ωB97M-V//ωB97X-D3(BJ) predicts that gas-phase cleavage of the parent ion RuOCl₃⁺ into the fragment ion RuOCl₂⁺ and atomic Cl (remark: not checked against measurements) has a dissociation energy D_0 of 2.13 eV. ωB97M-V//ωB97X-D3(BJ) gives the gas-phase dissociation of the loosely bound CH₃I⁻ complex into CH₃⁻ and I (remark: not checked against measurements) a dissociation energy D_0 of 2.98 eV. ωB97M-V//ωB97X-D3(BJ) predicts that the gas-phase dissociation RuCp(dmpd)⁺ → Ru(dmpd)⁺ + Cp (dmpd: 2,4-dimethylpentadienyl) (remark: not checked against measurements) has a dissociation energy D_0 of 4.31 eV. ωB97M-V//ωB97X-D3(BJ) gives the gas-phase dissociation Mo(tBu)Cl5⁻ (rearranged) → MoCl5 + tBu⁻ (remark: not checked against measurements; far from the other functionals; spin-contaminated; lacks the spin-orbit correction) a dissociation energy D_0 of 4.83 eV. ωB97M-V//ωB97X-D3(BJ) predicts that the gas-phase dissociation PhCHO⁻ → Ph⁻ + HCO (parent molecule: benzaldehyde) (remark: not checked against measurements) has a dissociation energy D_0 of 3.46 eV. ωB97M-V//ωB97X-D3(BJ) gives the splitting of MoF₄(OH)⁺ in vacuum into neutral MoF₄ and the OH cation (remark: not checked against measurements; a structure keeps a stray imaginary mode) a dissociation energy D_0 of 6.58 eV. ωB97M-V//ωB97X-D3(BJ) gives the gas-phase dissociation Sc(OMe)2⁺ → Sc(OMe)⁺ + OCH3 (remark: not checked against measurements; unsure, as CCSD(T) disagrees) a dissociation energy D_0 of 4.93 eV. ωB97M-V//ωB97X-D3(BJ) predicts that the dissociation of isolated SO⁻ to the S⁻ + O limit (remark: not checked against measurements) has a dissociation energy D_0 of 4.40 eV. ωB97M-V//ωB97X-D3(BJ) predicts that the gas-phase dissociation AlMe3(OMe2)⁻ (in loosely held pieces) → AlMe3⁻ + Me2O (remark: not checked against measurements) has a dissociation energy D_0 of 1.61 eV. ωB97M-V//ωB97X-D3(BJ) predicts that the TaH⁻ + H dissociation channel of isolated TaH₂⁻ (remark: not checked against measurements; a ground state's spin is unsure) has a dissociation energy D_0 of 2.94 eV. ωB97M-V//ωB97X-D3(BJ) gives the splitting of BBr₃(CO)⁺ in vacuum into neutral BBr₃ and the CO cation (remark: not checked against measurements) a dissociation energy D_0 of 4.41 eV. ωB97M-V//ωB97X-D3(BJ) gives the gas-phase dissociation IrCp(PF3)⁻ → Ir(PF3) + Cp⁻ (remark: not checked against measurements) a dissociation energy D_0 of 3.22 eV.